First-principles data

r²SCAN predicts that trigonal Rh2Mg3Li in P-3m1, trigonal has a colour CIELAB (L*) of 82, a colour CIELAB (a*) of 0.00, a colour CIELAB (b*) of 9 and a colour CIELAB (C*) of 9.
r²SCAN gives monoclinic SnGa2Ag2 in C2/m, monoclinic a colour CIELAB (L*) of 89, a colour CIELAB (a*) of 0.00, a colour CIELAB (b*) of -1 and a colour CIELAB (C*) of 1.